First-principles data

formula & system & theory & remark & result \\
\hline
an O vacancy with added N near the interface of orthorhombic Hf0.5Zr0.5O2(100) on amorphous Al2O3 & 0.7 Å into the amorphous Al2O3 from interface 1 & DFT-HSE06 & one site in one model; the defect moves or rebonds away from this site; includes a wider rearrangement of the stack; not checked against measurements & E$_b$(N) at constant q = +1 (vs. free N atom, E$_b$ > 0 means bound) 3.98 eV \\
an O vacancy with added N near the interface of Si4O5N2 on Si(001) & 0.3 Å into the amorphous Si4O5N2 from interface 1 & DFT-r2SCAN & one site in one model; not checked against measurements & E$_b$(N) at constant q = 0 (vs. free N atom, E$_b$ > 0 means bound) 5.02 eV; energy gained on binding a free nitrogen atom when the Fermi level lies at the valence band maximum of silicon 5.03 eV; N binding energy with respect to the isolated atom, Fermi energy at the centre of the Si band gap (positive if binding is favourable) 5.41 eV; N detachment energy to a free atom (electron chemical potential at the Si conduction band bottom, positive if bound) 5.79 eV \\